Q: What does PBEsol give for Pd3CuGa2 (Ibam)?
A: The heat of formation is -0.51 eV/atom.